Task: estimate the PBEsol on HSE06 geometries result for a nearest-neighbor Sn_{Ga}–Fe_{Ga} pair in wurtzite GaN (space group No. 186) (charge +1, spin 5/2, about Cs symmetry, nucleus: Ga with 4 N at 1.92 to 1.97 Å, 3.23 Å from the atom with the most spin, mean of 2 alike) (remark: the isotropic part lacks core polarization).
Answer: ⁶⁹Ga isotropic hyperfine coupling 11.2 MHz and axial hyperfine coupling constant b of ⁶⁹Ga (with A∥ = a + 2b) 1.33 MHz

Task: estimate the r2SCAN on HSE06 geometries result for a nearest-neighbor v_{As}–Ga_{As} pair in zincblende GaAs (space group No. 216) (charge 0, spin 1/2, about C1 symmetry, nucleus: Ga with 4 Ga at 2.41 to 2.58 Å, part of the defect and with the most spin) (remark: the isotropic part lacks core polarization; in a test radical the isotropic part was over 25% off the all-electron value).
Answer: ⁶⁹Ga isotropic hyperfine coupling -79.6 MHz and axial hyperfine coupling constant b of ⁶⁹Ga (with A∥ = a + 2b) 72.4 MHz